First-principles data

According to r²SCAN, a (112̄0)-oriented NaBeAs surface (P6₃/mmc, no. 194) (3.8 Å thick) has a surface energy per unit area of 0.80 J/m².
At the PBE+D3 level, a (112̄0)-oriented ordered Ga₀.₅Al₀.₅N surface (P3m1, no. 156) (9.4 Å thick) (remark: doubtful: it includes the strain energy of another functional's geometry) shows a surface energy per unit area of 2.26 J/m².
According to RPBE+D3, a (112̄0)-oriented InGaAlP₃ surface (P3m1, no. 156) (4.0 Å thick) (remark: doubtful: it includes the strain energy of another functional's geometry) has a surface energy per unit area of 0.70 J/m².
At the GGA-PBE level, the (100) facet of TiSi (titanium monosilicide) (Cmmm, no. 65) (10.9 Å thick) (remark: doubtful: it includes the strain energy of another functional's geometry) shows a surface energy per unit area of 1.52 J/m².
At the LAK level, a (112̄0)-oriented PbSnSeTe surface (R3m, no. 160) (8.9 Å thick) (remark: doubtful: it includes the strain energy of another functional's geometry) shows a surface energy per unit area of 0.12 J/m².
At the PET-OMat-S (machine-learned potential) level, a (110)-oriented Fe₂NiNO surface (I4mm, no. 107) (7.9 Å thick) shows a surface energy per unit area of 0.74 J/m².
According to r²SCAN, a (001)-oriented rock-salt ytterbium monosulfide surface (14.1 Å thick) has a surface energy per unit area of 0.66 J/m².
At the GGA-PBEsol level, a (112̄0)-oriented GaBP₂ surface (P3m1, no. 156) (5.2 Å thick) shows a surface energy per unit area of 0.79 J/m².
According to GGA-PBEsol, a (100)-oriented ZrNiSi₂ surface (Pmn2₁, no. 31) (7.7 Å thick) has a surface energy per unit area of 1.59 J/m².
According to GGA-PBEsol, a (010)-oriented Ru₂NiAl₃ surface (Cmmm, no. 65) (12.3 Å thick) has a surface energy per unit area of 2.49 J/m².
According to SevenNet-0 (machine-learned potential), the (001) surface of InAlO3 (C2/m) (11.7 Å film) has a surface energy per unit area of 1.31 J/m².
At the GGA-PBEsol level, a (0001)-oriented hexagonal rubidium antimonide surface (P6₃/mmc, no. 194) (16.7 Å thick) shows a surface energy per unit area of 0.18 J/m².